First-principles data

## thermal Mo ALD on Mo(110) (Mo(acac)3 + N2O), doses: 10 Pa for 2 s then 100 Pa for 10 s, with 5 s purges, acac: acetylacetonate
a mean-field microkinetic model on RPBE//rev-vdW-DF2 (worse than guessing on published processes) results
remark: this model missed its lab check; the precursor already loosens a ligand as it lands; the model has no sink for the precursor's carbon, so any that stays limits growth; saturation is unsure, as dense layers rebuild the surface; self-limited growth
net Mo growth per cycle (400 °C): 0.80 atoms/nm²